Computed values

formula, symmetry, system, theory, remark, result
HfTaC2, R-3m, "element: C, hole: whole", "r²SCAN, with a whole hole", -, "C K-edge E_0 (first inflection, FCH) 282.6 eV; position of the first C K-edge XANES peak (full core hole) 284.9 eV; cross-section σ at the first carbon K-edge NEXAFS peak with a full 1s hole 1.615 Mb; position of the carbon K-edge absorption maximum in the full core-hole (FCH) approximation 292.4 eV"
CsUVO6, P21/c, -, r²SCAN+rVV10, -, self-trapped electron level depth 1.22 eV; electron self-trapping energy 0.48 eV
PrPdSn, Pnma, (1 0 1) slab, RPBE, "on (101), next to Pr and Sn", "ΔE‡(N2* dissociation, RPBE) 2.48 eV; activation barrier E_a for dissociating gaseous N2 on the surface, calculated with the RPBE functional 2.31 eV; E_ads(dissociated N2, adjacent fragments, RPBE) 1.84 eV; RPBE energy of the N2 dissociation transition state relative to the gas-phase molecule and clean surface 2.306 eV"
Ag2SnTe3, Imm2, (010) surface, r²SCAN+rVV10, -, specific surface energy 0.32 J m-2
Mg2NCl, R-3m, -, hybrid DFT (HSE06), -, computed band gap 3.67 eV
Zn3BeTe4, I-42m, -, hybrid DFT (HSE06), -, computed minimum direct band gap 2.82 eV; bandgap calculated with spin–orbit coupling (SOC) 2.48 eV
ZnAlSbTe, Pmn21, -, HSE06+D3, -, formation energy -0.34 eV per atom
norbergite-type Fe3BO6, -, -, r²SCAN+U, -, bulk modulus 197 GPa